NaLi2FeF6 (R3, No. 146); r2SCAN+U; V/N 10.9 Å³/atom
CuGa4 (P4/mmm); r2SCAN+rVV10; V/N 17.0 Å³/atom
CsPdH3 (P63/mmc); DFT (r2SCAN); V/N 18.1 Å³/atom
LiSc3O4 (I4/mmm, No. 139); DFT (r2SCAN); V/N 10.3 Å³/atom
BiHgF3 (R3m, No. 160); optB86b-vdW; V/N 19.1 Å³/atom
ScBi (P6_3/mmc, No. 194); r2SCAN+rVV10; V/N 27.3 Å³/atom
Li2ZnF4 (C2/m, No. 12); DFT (r2SCAN); V/N 11.3 Å³/atom
Li2GeI4 (P-3m1); DFT (r2SCAN); V/N 35.3 Å³/atom